Calculated properties

formula, case, functional, result
monoclinic hafnium(IV) oxide, "tungsten substituting for hafnium adjacent to yttrium substituting for hafnium, charge state +1", r2SCAN, mean QTAIM charge q(Hf) of 2 atoms 4.5 Å from the centre of the defect 2.65 e
(0001)-oriented α-Al₂O₃ with its surface hydroxylated to 15.3 bridging OH per nm², "Hf atom (in a molecule with no bond to the surface; bonded to 4 N) of intact adsorbed Hf(NEt2)4, adsorbate coverage of 0.73 per nm²", r²SCAN on r²SCAN+rVV10 geometries, "ground-state Bader charge of Hf 2.33 e; Bader charge on Hf in the core-hole state, including the charge of the hole 2.31 e; increase in the adsorbate's Bader electron population with the core hole (an overestimate of the charge transfer) 0.07"